Relaxed structures from a DFT study of these cases:
- N on Si's site with added H near the interface of HfO2 on Si(001)
- N on Si's site near the interface of HfO2 on Si(001)

They can include metastable forms and reference structures, such as a clean host or a free molecule. Learned potentials proposed many of the starting structures, and made any amorphous part.

A periodic cell (H5Hf39NO90Si103), relaxed in r2SCAN:
238
Lattice="10.8885 0 0 0 10.8885 0 -0.3885 -0.5417 31.6355" pbc="T T T"
O 1.236 9.302 0.153
O 1.124 4.107 0.274
Si 7.574 8.358 0.4
Si 0.108 10.477 0.39
Si 5.291 10.677 0.416
Si 2.369 3.069 0.542
Si 7.365 3.163 0.749
Si 5.764 4.969 0.722
Si 10.828 5.18 0.65
Si 2.313 8.198 0.708
Si 1.175 1.306 1.676
Si 9.253 9.481 1.687
Si 6.441 1.32 1.843
Si 9.229 4.03 1.913
Si 3.902 4.115 1.944
Si 6.612 6.785 1.912
Si 3.841 9.497 1.886
Si 1.065 6.731 1.999
Si 7.92 -0.035 3.115
Si 10.641 2.593 3.136
Si 2.458 0.006 3.193
Si 5.187 8.113 3.24
Si 10.532 8.142 3.211
Si 5.122 2.644 3.296
Si 2.502 5.428 3.303
Si 7.962 5.454 3.307
Si 9.255 1.302 4.542
Si 1.087 4.002 4.545
Si 1.053 9.514 4.539
Si 6.562 9.509 4.542
Si 6.529 4.053 4.592
Si 3.814 6.802 4.65
Si 3.764 1.312 4.651
Si 9.276 6.8 4.672
Si 5.171 -0.058 5.938
Si 10.582 -0.044 5.94
Si 7.897 2.673 5.923
Si 10.646 5.383 5.943
Si 2.406 8.156 5.947
Si 2.404 2.688 5.985
Si 5.161 5.406 5.981
Si 7.867 8.158 5.969
Si 1.035 1.32 7.322
Si 6.504 1.329 7.301
Si 9.25 4.041 7.29
Si 3.77 4.061 7.348
Si 1.079 6.759 7.328
Si 6.508 6.795 7.329
Si 3.79 9.485 7.309
Si 9.218 9.507 7.339
Si 2.426 -0.036 8.65
Si 7.888 5.416 8.637
Si 7.822 -0.034 8.696
Si 5.136 2.68 8.683
Si 10.572 2.685 8.688
Si 2.422 5.424 8.74
Si 5.111 8.114 8.707
Si 10.577 8.116 8.67
Si 3.754 1.311 10.048
Si 9.169 1.35 10.036
Si 6.502 4.095 9.995
Si 9.218 6.755 10.042
Si 1.077 9.478 9.998
Si 1.048 4.026 10.076
Si 3.779 6.776 10.14
Si 6.434 9.501 10.077
Si 10.565 -0.054 11.292
Si 2.404 2.643 11.442
Si 7.816 2.759 11.381
Si 10.586 5.41 11.424
Si 7.778 8.072 11.376
Si 5.059 -0.028 11.477
Si 5.154 5.353 11.461
Si 2.407 8.197 11.467
Si 9.206 9.452 12.592
Si 0.951 1.282 12.726
Si 6.393 1.461 12.73
Si 3.817 3.94 12.841
Si 9.155 4.107 12.78
Si 1.106 6.743 12.78
Si 6.428 6.775 12.852
Si 3.666 9.584 12.954
Si 7.859 0.04 13.777
Si 10.582 2.753 14.047
Si 10.491 8.07 13.986
Si 2.561 5.395 14.139
Si 7.819 5.425 14.222
Si 5.028 8.117 14.239
Si 2.163 0.058 14.327
Si 5.141 2.664 14.414
Si 6.46 9.734 15.15
Si 9.162 1.315 15.234
Si 1.311 3.848 15.378
Si 0.926 9.302 15.439
Si 9.294 6.725 15.488
N 4.401 1.691 15.733
Si 6.5 4.114 15.687
Si 3.846 6.641 15.784
Si 2.656 1.816 16.011
Si 7.912 8.438 16.418
Si 5.327 0.424 16.548
Si 10.209 10.58 16.51
Si 0.297 5.672 16.647
Si 7.66 2.361 16.695
Si 1.85 7.516 16.673
O 9.028 9.519 17.187
O 6.584 1.227 17.285
O 6.693 7.946 17.339
Si 5.129 5.133 17.386
O 2.201 1.622 17.583
O 4.449 10.49 17.637
H 8.405 2.809 17.923
O 10.511 0.368 17.987
O 4.195 4.034 18.133
H 1.908 7.908 18.107
O -0.008 5.277 18.182
O 6.002 5.809 18.642
H 8.121 1.617 19.008
Hf 1.085 1.347 19.244
Hf 6.083 7.909 19.22
Hf 9.348 10.084 19.295
O 7.897 8.806 19.446
O 3.996 7.939 19.514
Hf 3.744 10.072 19.505
O 1.705 10.271 19.48
O 8.126 0.933 19.71
O 10.628 2.755 19.692
O 8.702 6.1 19.898
O 4.364 1.145 19.997
Hf 10.223 4.781 19.959
O 6.137 2.995 20.108
Hf 4.085 3.301 20.054
O 10.311 8.653 20.233
O 5.635 9.794 20.329
O 2.614 4.671 20.48
Hf 6.988 4.934 20.522
O 10.533 0.327 20.725
O 8.63 3.705 20.68
Hf 6.244 0.947 20.773
O 2.155 2.104 20.829
O 6.683 7.115 20.946
O 4.955 5.091 21.062
Hf 3.41 6.639 21.106
Hf 8.591 7.809 21.234
Hf 9.392 1.972 21.425
Hf 0.983 9.567 21.427
O 0.46 5.245 21.527
O 3.017 10.121 21.518
O 1.631 7.632 21.573
O 7.802 9.858 21.808
O 7.463 1.851 22.181
O 4.105 2.91 22.23
Hf 1.83 3.804 22.227
O 4.495 7.762 22.266
O -0.089 2.82 22.534
O 9.253 6.259 22.462
O 5.35 0.406 22.572
Hf 3.33 0.866 22.634
O 7.023 4.849 22.558
Hf 5.866 9.063 22.741
O 10.25 8.667 22.764
O 3.152 5.483 22.919
Hf 0.284 6.72 22.997
Hf 5.093 4.505 23.208
O 1.136 -0.305 23.255
O 7.584 7.967 23.299
O 9.378 0.774 23.399
O 2.145 2.213 23.59
Hf 8.76 9.757 23.703
Hf 7.949 5.97 24.049
Hf 0.351 1.471 24.093
Hf 6.938 1.492 24.119
O 0.99 5.023 24.062
O 1.737 7.718 24.325
O 6.831 10.368 24.349
O 3.425 -0.252 24.417
O 6.018 3.204 24.421
O 5.833 5.989 24.502
O 5.139 8.594 24.704
O 10.062 6.641 24.85
Hf 2.73 5.998 24.952
O 3.752 4.234 25.066
O 8.664 4.394 25.242
Hf 1.758 9.577 25.221
O 0.39 2.862 25.535
O 5.288 1.286 25.619
O 8.955 9.598 25.691
O 0.868 0.412 25.787
O 8.127 1.512 25.774
Hf -0.238 4.803 25.78
O 7.775 7.004 25.872
Hf 4.857 10.253 25.869
Hf 5.804 7.248 26.088
Hf 4.524 2.987 26.354
O 3.784 6.864 26.465
O 1.541 5.676 26.564
Hf 9.541 7.762 26.569
O 0.451 8.736 26.691
O 3.138 9.508 26.748
Hf 7.937 3.27 26.9
O 6.064 4.152 26.911
O 6.309 9.175 27.035
Hf 8.117 -0.174 27.325
O 2.658 2.67 27.327
Hf 0.608 1.826 27.358
O 9.919 3.391 27.37
O 10.026 5.994 27.527
O 9.928 0.497 27.838
O 4.601 0.287 27.939
O 7.211 1.655 28.036
Hf 2.512 6.695 28.139
O 6.225 6.702 28.103
O 9.019 8.9 28.204
O 1.531 0.227 28.556
O 3.824 5.259 28.614
Hf 0.017 9.726 28.702
O 4.857 2.917 28.808
O 7.936 4.292 28.762
Hf 3.196 9.942 28.8
Hf 5.973 4.862 28.905
Hf 10.271 4.639 29.034
O 1.702 8.474 28.992
O 0.684 2.981 29.078
Hf 2.662 3.606 29.144
O 4.354 8.319 29.141
O 1.367 5.374 29.201
Hf 6.351 8.438 29.178
O 7.009 10.379 29.201
Hf 5.741 1.125 29.283
O 7.442 7.325 30.51
O 10.227 10.278 30.496
O 4.408 -0.111 30.587
O 2.809 2.451 30.776
O 5.357 4.864 30.796
H 7.19 2.276 30.9
O 9.818 5.153 30.889
H 2.593 6.969 31.202
O 6.011 8.977 31.572

A periodic cell (H5Hf39NO90Si103, charge -2), relaxed in r2SCAN:
238
Lattice="10.8885 0 0 0 10.8885 0 -0.3885 -0.5417 31.6355" pbc="T T T"
O 6.502 9.601 0.016
O 1.333 9.368 0.16
O 1.17 4.159 0.299
Si 7.641 8.411 0.406
Si 0.153 10.49 0.381
Si 5.377 10.745 0.45
Si 2.394 3.095 0.552
Si 10.854 5.215 0.648
Si 7.439 3.206 0.744
Si 5.823 5.001 0.718
Si 2.396 8.242 0.692
Si 1.213 1.334 1.668
Si 9.326 9.508 1.704
Si 6.529 1.376 1.866
Si 3.964 4.141 1.926
Si 9.285 4.063 1.932
Si 6.679 6.823 1.901
Si 3.92 9.537 1.881
Si 1.126 6.778 1.965
Si 8.007 0.014 3.118
Si 10.707 2.631 3.139
Si 2.529 0.045 3.171
Si 5.264 8.156 3.23
Si 10.618 8.183 3.206
Si 5.201 2.699 3.289
Si 2.571 5.476 3.269
Si 8.029 5.503 3.302
Si 9.335 1.343 4.547
Si 1.168 4.051 4.52
Si 1.136 9.559 4.525
Si 6.643 9.555 4.526
Si 3.845 1.357 4.619
Si 6.603 4.104 4.583
Si 3.887 6.844 4.625
Si 9.358 6.843 4.654
Si 5.259 0 5.91
Si 10.675 0.002 5.928
Si 2.496 2.736 5.946
Si 7.977 2.727 5.91
Si 10.732 5.434 5.92
Si 2.492 8.207 5.924
Si 7.959 8.209 5.943
Si 5.239 5.457 5.958
Si 1.133 1.38 7.287
Si 6.599 1.375 7.285
Si 3.862 4.098 7.313
Si 9.338 4.096 7.265
Si 1.167 6.812 7.303
Si 6.599 6.845 7.29
Si 9.316 9.549 7.314
Si 3.875 9.552 7.271
Si 2.513 0.028 8.62
Si 10.676 2.746 8.645
Si 7.981 5.478 8.606
Si 5.216 8.189 8.64
Si 7.943 0.019 8.668
Si 5.233 2.731 8.659
Si 2.516 5.462 8.688
Si 10.67 8.168 8.655
Si 3.842 1.371 10.016
Si 9.309 1.402 10
Si 1.134 4.09 10.038
Si 6.614 4.144 9.961
Si 3.885 6.84 10.028
Si 9.31 6.806 10.026
Si 6.555 9.544 10.023
Si 1.159 9.552 9.972
Si 10.684 0.027 11.316
Si 7.966 2.809 11.326
Si 5.183 0.014 11.391
Si 2.491 2.723 11.401
Si 5.264 5.472 11.355
Si 10.674 5.46 11.407
Si 7.894 8.142 11.364
Si 2.507 8.216 11.355
Si 6.538 1.496 12.62
Si 9.286 9.546 12.607
Si 3.9 4.117 12.688
Si 1.184 6.842 12.717
Si 1.109 1.344 12.761
Si 9.297 4.118 12.786
Si 6.565 6.8 12.815
Si 3.826 9.533 12.796
Si 7.908 0.101 13.825
Si 10.616 8.182 13.97
Si 5.201 2.768 14.099
Si 10.692 2.769 14.128
Si 2.602 5.489 14.06
Si 2.474 0.022 14.174
Si 7.936 5.441 14.205
Si 5.156 8.143 14.172
Si 6.508 9.759 15.19
Si 9.187 1.371 15.306
Si 1.451 3.94 15.4
Si 1.074 9.437 15.42
Si 3.634 1.642 15.493
Si 9.415 6.798 15.45
Si 6.523 4.093 15.586
Si 3.886 6.738 15.675
N 2.662 2.93 16.016
Si 8.004 8.463 16.421
Si 10.298 -0.242 16.545
Si 5.268 0.279 16.734
Si 0.375 5.736 16.674
Si 1.919 7.607 16.651
Si 7.61 2.379 16.763
H 3.473 3.625 17.21
Si 5.153 5.243 17.207
O 9.116 9.56 17.182
O 6.474 1.286 17.291
O 6.846 7.839 17.334
O 4.106 4.126 17.89
O 10.622 0.419 18.016
H 8.313 2.911 17.959
O 4.76 10.211 17.968
H 2.071 8.027 18.064
O 0.016 5.335 18.2
O 2.695 2.084 18.648
O 5.892 5.811 18.565
Hf 6.025 7.984 19.165
Hf 9.283 10.213 19.316
Hf 1.106 1.364 19.42
O 7.798 8.926 19.457
O 3.936 7.888 19.576
O 1.669 10.224 19.572
Hf 3.67 9.997 19.731
O 10.632 2.789 19.8
O 8.112 0.865 19.86
O 8.641 6.116 19.858
O 5.973 2.944 20.023
Hf 3.893 3.092 19.986
Hf 10.168 4.796 19.956
O 10.195 8.681 20.241
O 4.293 1 20.376
Hf 6.862 4.915 20.442
O 2.503 4.488 20.507
O 8.538 3.725 20.615
O 5.543 9.681 20.588
O 10.479 0.3 20.827
Hf 6.301 0.906 20.815
O 6.605 7.096 20.83
O 4.862 5.089 21.031
Hf 3.364 6.566 21.129
O 1.979 1.867 21.198
Hf 8.513 7.798 21.182
Hf 9.286 1.976 21.367
Hf 0.865 9.521 21.484
O 0.387 5.192 21.551
O 1.529 7.577 21.581
O 2.918 10.014 21.699
O 7.665 9.863 21.914
O 7.379 1.938 22.186
O 4.001 2.917 22.225
Hf 1.734 3.712 22.291
O 4.444 7.656 22.301
O 9.166 6.227 22.429
O 6.93 4.864 22.494
Hf 3.321 0.893 22.62
O -0.197 2.771 22.612
O 5.36 0.429 22.71
O 10.121 8.594 22.747
Hf 5.77 9.048 22.733
O 3.068 5.429 22.932
Hf 0.194 6.672 22.985
Hf 5.028 4.471 23.169
O 7.468 7.91 23.281
O 0.922 10.437 23.388
O 9.213 0.747 23.453
O 2.1 2.119 23.72
Hf 8.676 9.711 23.716
Hf 7.853 5.948 24.007
Hf 0.255 1.401 24.103
Hf 6.864 1.44 24.089
O 0.906 4.971 24.073
O 1.647 7.665 24.349
O 5.993 3.181 24.384
O 3.327 -0.309 24.452
O 5.744 5.939 24.506
O 6.753 10.308 24.48
O 5.025 8.539 24.727
O 9.968 6.598 24.843
Hf 2.648 5.947 24.934
O 3.674 4.182 25.063
O 8.57 4.365 25.223
Hf 1.69 9.545 25.214
O 5.194 1.282 25.6
O 0.271 2.8 25.552
O 8.933 9.564 25.71
O 8.039 1.477 25.802
Hf 10.545 4.746 25.759
Hf 4.812 10.23 25.838
O 0.801 0.363 25.851
O 7.681 6.973 25.862
Hf 5.705 7.206 26.077
Hf 4.413 2.944 26.356
O 1.439 5.595 26.545
O 3.687 6.788 26.484
Hf 9.445 7.72 26.561
O 0.39 8.646 26.753
O 3.106 9.432 26.774
Hf 7.825 3.252 26.859
O 5.95 4.135 26.896
O 6.261 9.157 27.043
Hf 8.034 -0.17 27.289
O 2.549 2.653 27.341
Hf 0.512 1.782 27.366
O 9.8 3.336 27.375
O 9.933 5.943 27.516
O 4.521 0.304 27.925
O 9.85 0.444 27.863
O 7.138 1.675 28.04
Hf 2.331 6.627 28.088
O 6.128 6.694 28.111
O 8.921 8.841 28.216
O 1.464 0.177 28.58
O 7.841 4.303 28.749
O 3.69 5.271 28.677
Hf -0.043 9.671 28.673
O 4.756 2.928 28.81
Hf 3.154 9.888 28.753
Hf 5.867 4.854 28.874
Hf 10.124 4.589 29.019
O 1.684 8.414 29.005
O 0.569 2.942 29.102
Hf 2.544 3.591 29.143
Hf 6.414 8.454 29.144
O 6.972 -0.474 29.182
O 1.225 5.334 29.193
Hf 5.656 1.131 29.263
O 4.451 8.472 29.301
O 7.503 7.379 30.525
O 10.2 10.217 30.499
O 4.476 0.015 30.68
O 2.779 2.446 30.769
O 5.375 4.891 30.799
H 7.279 2.316 30.91
O 9.771 5.126 30.905
H 2.667 7.008 31.188

A periodic cell (H5Hf39NO90Si103, charge +2), relaxed in HSE06:
238
Lattice="10.8885 0 0 0 10.8885 0 -0.3885 -0.5417 31.6355" pbc="T T T"
O 1.256 9.356 0.193
O 1.128 4.139 0.31
Si 7.587 8.398 0.423
Si 0.113 10.511 0.42
Si 5.307 10.712 0.446
Si 2.364 3.095 0.563
Si 5.777 4.993 0.749
Si 10.827 5.205 0.665
Si 2.322 8.236 0.724
Si 7.377 3.196 0.782
Si 1.183 1.339 1.695
Si 9.266 9.513 1.708
Si 6.455 1.352 1.867
Si 3.913 4.141 1.947
Si 9.243 4.056 1.934
Si 6.628 6.817 1.921
Si 3.858 9.525 1.9
Si 1.071 6.764 1.997
Si 7.939 0.001 3.121
Si 10.659 2.623 3.145
Si 2.478 0.038 3.192
Si 5.207 8.143 3.241
Si 10.548 8.174 3.21
Si 5.133 2.682 3.295
Si 2.518 5.464 3.29
Si 7.98 5.489 3.306
Si 9.275 1.332 4.538
Si 1.113 4.037 4.528
Si 1.073 9.545 4.523
Si 6.584 9.541 4.531
Si 3.781 1.35 4.641
Si 6.547 4.085 4.576
Si 3.833 6.831 4.634
Si 9.298 6.832 4.663
Si 5.202 -0.01 5.906
Si 10.604 -0.018 5.919
Si 7.92 2.711 5.899
Si 10.675 5.416 5.915
Si 2.43 8.192 5.916
Si 7.892 8.189 5.948
Si 2.419 2.72 5.967
Si 5.182 5.436 5.954
Si 9.273 4.083 7.25
Si 3.808 9.546 7.249
Si 1.031 1.366 7.295
Si 6.549 1.357 7.274
Si 3.811 4.073 7.31
Si 1.112 6.79 7.287
Si 6.531 6.824 7.29
Si 9.253 9.528 7.31
Si 2.439 0.014 8.588
Si 5.194 2.709 8.649
Si 7.922 5.454 8.592
Si 10.607 8.132 8.632
Si 5.148 8.194 8.616
Si 7.874 -0.01 8.662
Si 10.555 2.72 8.661
Si 2.451 5.434 8.668
Si 1.091 9.533 9.931
Si 3.794 1.331 9.971
Si 9.162 1.391 10.043
Si 1.056 4.06 10.002
Si 6.584 4.109 9.959
Si 3.834 6.825 9.978
Si 9.247 6.78 10.008
Si 6.495 9.521 10.022
Si 10.58 -0.029 11.264
Si 2.461 2.706 11.319
Si 5.269 5.508 11.286
Si 2.409 8.163 11.295
Si 5.109 -0.011 11.383
Si 7.788 2.751 11.446
Si 10.581 5.401 11.375
Si 7.842 8.116 11.352
Si 3.803 4.231 12.526
Si 1.063 1.323 12.645
Si 1.042 6.848 12.649
Si 9.161 9.577 12.605
Si 3.844 9.391 12.747
Si 6.219 1.511 12.794
Si 9.262 4.044 12.797
Si 6.553 6.765 12.819
Si 7.779 0.134 13.841
Si 2.135 10.507 13.811
Si 2.556 5.582 13.919
Si 10.482 8.146 13.925
Si -0.141 2.693 14.099
Si 4.751 3.006 14.236
Si 7.899 5.362 14.199
Si 5.152 8.065 14.223
Si 1.684 3.848 15.162
Si 6.503 9.703 15.236
Si 9.218 1.319 15.258
N 3.246 2.773 15.312
Si 9.426 6.675 15.44
Si 1.024 9.301 15.45
Si 6.479 3.99 15.588
Si 3.879 6.582 15.654
Si 8.019 8.341 16.455
Si 10.256 10.57 16.525
Si 0.487 5.596 16.613
Si 1.964 7.486 16.627
Si 7.721 2.342 16.746
Si 3.806 2.217 16.847
Si 5.461 0.257 16.895
H 1.9 1.104 17.002
Si 5.111 4.995 17.228
O 9.123 9.477 17.181
O 6.773 1.133 17.386
O 6.901 7.646 17.359
O 2.357 1.671 17.64
O 4.228 3.562 17.774
H 8.411 3.012 17.876
O 10.626 0.371 17.968
H 2.074 7.941 18.033
O 4.928 10.039 17.966
O 0.066 5.215 18.112
O 5.662 5.668 18.593
Hf 6.012 7.969 19.133
Hf 9.266 10.208 19.299
O 7.781 8.947 19.418
Hf 1.028 1.348 19.487
O 1.733 10.265 19.539
O 3.956 7.913 19.583
O -0.235 2.815 19.696
Hf 3.743 10.024 19.736
O 8.686 6.123 19.848
O 8.176 0.883 19.921
O 4.443 1.11 19.916
Hf 10.21 4.832 19.934
O 6.141 3.012 20.148
Hf 4.134 3.226 20.345
O 10.182 8.764 20.306
O 2.638 4.612 20.484
Hf 6.97 4.929 20.566
O 5.57 9.71 20.606
O 8.652 3.771 20.728
O 10.601 0.395 20.751
Hf 6.341 0.866 20.823
O 6.626 7.076 20.773
O 2.212 2.073 20.912
O 4.948 5.06 21.167
Hf 3.412 6.619 21.173
Hf 8.484 7.856 21.208
Hf 9.286 1.988 21.425
O 0.439 5.279 21.508
Hf 0.931 9.561 21.5
O 1.604 7.646 21.594
O 3.005 10.107 21.643
O 7.702 9.886 21.89
O 7.402 1.898 22.247
O 4.135 2.872 22.325
Hf 1.748 3.837 22.282
O 4.508 7.691 22.335
O 9.217 6.345 22.429
O -0.115 2.816 22.523
O 7.016 4.89 22.587
O 5.308 0.436 22.657
Hf 3.272 0.833 22.818
O 10.254 8.73 22.833
Hf 5.789 9.111 22.812
O 3.105 5.455 22.955
Hf 0.233 6.756 23.015
O 1.158 -0.232 23.265
Hf 5.096 4.55 23.311
O 7.516 7.971 23.261
O 9.36 0.754 23.376
O 2.101 2.268 23.635
Hf 8.702 9.769 23.743
Hf 0.292 1.494 24.104
O 0.931 5.047 24.061
Hf 7.938 6.02 24.069
Hf 6.827 1.494 24.162
O 1.69 7.74 24.354
O 6.783 10.361 24.428
O 3.373 -0.258 24.522
O 6.022 3.248 24.499
O 5.83 6.017 24.544
O 5.065 8.61 24.784
O 10.006 6.659 24.853
Hf 2.675 6.017 24.985
O 3.739 4.276 25.115
O 8.626 4.429 25.259
Hf 1.707 9.575 25.312
O 5.183 1.315 25.629
O 0.337 2.874 25.553
O 8.944 9.62 25.723
O 0.804 0.419 25.798
O 8.068 1.52 25.778
Hf -0.291 4.811 25.8
O 7.737 7.064 25.872
Hf 4.826 10.265 25.962
Hf 5.763 7.264 26.141
Hf 4.472 3.015 26.422
O 3.734 6.867 26.496
O 1.488 5.693 26.574
Hf 9.497 7.779 26.605
O 0.42 8.73 26.748
O 3.098 9.51 26.816
Hf 7.885 3.292 26.898
O 6.022 4.188 26.945
O 6.284 9.189 27.082
Hf 8.094 -0.146 27.346
Hf 0.565 1.839 27.381
O 2.602 2.701 27.357
O 9.868 3.402 27.376
O 9.975 5.999 27.532
O 9.896 0.513 27.874
O 4.567 0.298 27.981
O 7.166 1.678 28.035
O 6.195 6.73 28.144
Hf 2.45 6.701 28.163
O 8.987 8.919 28.23
O 1.495 0.238 28.576
O 3.771 5.281 28.661
Hf -0.013 9.745 28.74
O 4.813 2.936 28.805
O 7.902 4.308 28.77
Hf 5.936 4.883 28.927
Hf 3.166 9.954 28.863
Hf 10.198 4.644 29.046
O 1.681 8.489 29.034
O 0.625 2.999 29.094
O 6.989 -0.467 29.221
Hf 2.598 3.632 29.174
O 1.307 5.386 29.207
O 4.361 8.378 29.206
Hf 6.351 8.475 29.215
Hf 5.717 1.153 29.305
O 7.455 7.37 30.54
O 10.214 10.3 30.534
O 4.412 -0.065 30.635
O 2.78 2.468 30.791
O 5.359 4.865 30.824
H 7.201 2.31 30.936
O 9.794 5.156 30.912
H 2.595 7.014 31.214
O 6.031 9.02 31.61

A periodic cell (H5Hf39NO90Si103, charge +1, net moment 1 μB), relaxed in HSE06:
238
Lattice="10.8885 0 0 0 10.8885 0 -0.3885 -0.5417 31.6355" pbc="T T T"
O 1.255 9.348 0.188
O 1.129 4.134 0.304
Si 7.584 8.391 0.42
Si 0.113 10.505 0.418
Si 5.303 10.705 0.443
Si 2.364 3.089 0.563
Si 5.775 4.986 0.749
Si 10.828 5.199 0.666
Si 2.32 8.229 0.723
Si 7.374 3.188 0.782
Si 1.182 1.331 1.695
Si 9.264 9.506 1.706
Si 6.454 1.342 1.867
Si 9.243 4.047 1.933
Si 3.911 4.134 1.948
Si 6.627 6.81 1.921
Si 3.856 9.516 1.9
Si 1.071 6.756 2
Si 7.938 -0.008 3.124
Si 10.658 2.616 3.149
Si 2.477 0.029 3.193
Si 5.206 8.136 3.245
Si 10.547 8.166 3.212
Si 5.132 2.672 3.298
Si 2.517 5.457 3.295
Si 7.979 5.481 3.307
Si 9.275 1.324 4.544
Si 1.113 4.029 4.535
Si 1.073 9.537 4.528
Si 6.584 9.532 4.538
Si 3.78 1.338 4.643
Si 6.547 4.077 4.579
Si 3.833 6.823 4.64
Si 9.298 6.823 4.666
Si 5.202 -0.017 5.915
Si 10.605 -0.025 5.928
Si 7.919 2.702 5.907
Si 10.675 5.409 5.922
Si 2.43 8.185 5.924
Si 2.42 2.706 5.971
Si 5.182 5.425 5.96
Si 7.894 8.18 5.954
Si 6.55 1.347 7.285
Si 1.034 1.357 7.307
Si 3.811 4.057 7.314
Si 9.274 4.074 7.259
Si 1.113 6.781 7.298
Si 6.53 6.816 7.297
Si 3.807 9.54 7.26
Si 9.254 9.519 7.32
Si 2.439 0.008 8.607
Si 7.923 5.446 8.601
Si 10.614 8.13 8.646
Si 5.146 8.183 8.624
Si 7.877 -0.017 8.675
Si 5.191 2.696 8.662
Si 10.554 2.71 8.674
Si 2.455 5.417 8.671
Si 3.796 1.324 9.997
Si 1.059 4.048 10.014
Si 6.587 4.098 9.967
Si 3.826 6.811 9.981
Si 9.248 6.774 10.015
Si 1.095 9.524 9.954
Si 6.49 9.516 10.031
Si 9.175 1.37 10.062
Si 10.612 -0.015 11.302
Si 2.448 2.691 11.348
Si 5.271 5.503 11.287
Si 2.436 8.16 11.307
Si 5.1 -0.037 11.41
Si 10.587 5.398 11.383
Si 7.846 8.117 11.357
Si 7.793 2.738 11.455
Si 3.798 4.234 12.525
Si 1.039 6.86 12.648
Si 9.169 9.572 12.609
Si 1.11 1.275 12.702
Si 6.213 1.504 12.802
Si 9.27 4.033 12.804
Si 6.554 6.761 12.821
Si 3.794 9.398 12.77
Si 7.787 0.136 13.844
Si 2.553 5.594 13.917
Si 10.484 8.15 13.943
Si 2.358 -0.19 14.053
Si -0.121 2.687 14.094
Si 4.748 3.022 14.243
Si 7.9 5.354 14.2
Si 5.146 8.071 14.206
Si 1.681 3.87 15.171
Si 6.506 9.697 15.229
Si 9.235 1.315 15.26
N 3.263 2.849 15.343
Si 9.425 6.67 15.426
Si 1.03 9.311 15.397
Si 6.48 3.988 15.591
Si 3.872 6.597 15.657
Si 8.027 8.338 16.442
Si 10.281 10.552 16.514
Si 0.491 5.614 16.607
Si 1.95 7.515 16.618
Si 7.727 2.336 16.736
Si 3.816 2.228 16.847
Si 5.47 0.254 16.883
H 1.968 1.039 16.993
Si 5.107 5 17.229
O 9.127 9.473 17.186
O 6.779 1.129 17.39
O 6.916 7.648 17.367
O 2.371 1.647 17.634
O 4.23 3.559 17.814
H 8.405 3.014 17.871
O 10.626 0.37 17.97
H 2.075 7.937 18.035
O 4.947 10.043 17.98
O 0.07 5.231 18.114
O 5.674 5.668 18.601
Hf 6.011 7.979 19.115
Hf 9.264 10.213 19.281
O 7.771 8.961 19.428
Hf 1.021 1.349 19.459
O 1.734 10.271 19.545
O 3.957 7.921 19.585
O -0.236 2.822 19.701
Hf 3.745 10.032 19.727
O 8.175 0.886 19.92
O 4.439 1.116 19.929
Hf 10.211 4.843 19.919
O 8.687 6.139 19.851
O 6.137 3.017 20.154
Hf 4.129 3.236 20.314
O 10.176 8.773 20.303
O 2.634 4.625 20.475
Hf 6.962 4.943 20.545
O 5.559 9.722 20.623
O 10.601 0.404 20.744
O 8.644 3.781 20.707
Hf 6.341 0.876 20.82
O 6.62 7.088 20.767
O 2.206 2.084 20.894
O 4.941 5.069 21.156
Hf 3.41 6.628 21.162
Hf 8.477 7.862 21.198
Hf 9.288 2.002 21.405
O 0.435 5.284 21.503
Hf 0.927 9.573 21.491
O 1.599 7.654 21.59
O 3.003 10.116 21.643
O 7.688 9.899 21.9
O 7.408 1.909 22.242
O 4.12 2.888 22.311
Hf 1.749 3.839 22.264
O 4.504 7.692 22.336
O 9.214 6.353 22.429
O -0.119 2.822 22.52
O 7.009 4.903 22.574
O 5.311 0.459 22.662
Hf 3.276 0.849 22.798
O 10.248 8.736 22.832
Hf 5.782 9.118 22.802
O 3.1 5.46 22.948
Hf 0.23 6.762 23.006
O 1.151 -0.233 23.266
Hf 5.091 4.555 23.293
O 7.507 7.975 23.258
O 9.354 0.758 23.379
O 2.097 2.272 23.625
Hf 8.696 9.772 23.737
Hf 0.288 1.499 24.094
O 0.928 5.054 24.058
Hf 7.932 6.024 24.06
Hf 6.827 1.5 24.151
O 1.689 7.746 24.35
O 6.77 10.367 24.434
O 3.375 -0.245 24.511
O 6.016 3.25 24.481
O 5.825 6.016 24.541
O 5.057 8.611 24.782
O 10.005 6.664 24.85
Hf 2.671 6.021 24.976
O 3.734 4.279 25.109
O 8.622 4.433 25.256
Hf 1.709 9.586 25.296
O 0.333 2.879 25.546
O 5.185 1.324 25.632
O 8.933 9.623 25.72
O 0.805 0.428 25.793
O 8.063 1.524 25.778
Hf -0.293 4.817 25.794
O 7.734 7.068 25.868
Hf 4.829 10.272 25.95
Hf 5.759 7.267 26.135
Hf 4.468 3.02 26.416
O 3.732 6.866 26.492
O 1.486 5.697 26.57
Hf 9.495 7.784 26.597
O 0.414 8.741 26.734
O 3.097 9.517 26.805
Hf 7.884 3.293 26.895
O 6.022 4.186 26.941
O 6.279 9.19 27.081
Hf 8.089 -0.145 27.344
Hf 0.562 1.843 27.373
O 2.599 2.704 27.354
O 9.867 3.406 27.373
O 9.973 6.005 27.529
O 9.893 0.516 27.868
O 4.568 0.297 27.977
O 7.168 1.679 28.04
O 6.19 6.729 28.14
Hf 2.454 6.702 28.159
O 8.988 8.922 28.225
O 1.493 0.241 28.57
O 3.771 5.279 28.658
Hf -0.014 9.749 28.734
O 4.812 2.935 28.803
O 7.901 4.31 28.766
Hf 5.934 4.882 28.925
Hf 3.164 9.955 28.852
Hf 10.198 4.648 29.043
O 1.676 8.49 29.021
O 0.622 3.001 29.089
O 6.986 -0.47 29.218
Hf 2.595 3.63 29.173
O 1.307 5.387 29.203
O 4.349 8.37 29.194
Hf 6.341 8.473 29.214
Hf 5.715 1.152 29.306
O 7.448 7.364 30.533
O 10.217 10.295 30.53
O 4.41 -0.072 30.628
O 2.777 2.464 30.787
O 5.36 4.859 30.821
H 7.192 2.304 30.932
O 9.798 5.151 30.91
H 2.594 7.008 31.212
O 6.025 9.011 31.599
